DFT (PBE) gives ordered PbS0.8Se0.2 [R-3m] (under uniaxial strain of +1.6% in the [1-100] direction, other dimensions fixed) a strain energy of 1.817 meV per atom and a uniaxial stress σ (positive in tension) of 1.352 GPa.
MACE-MPA-0 (machine-learned potential) predicts that Al2PAs [R-3m] (+2% biaxial strain in the (0001) plane, other dimensions held) has a strain energy of 8.833 meV per atom and an average in-plane normal stress (+ tensile, − compressive) of 3.927 GPa.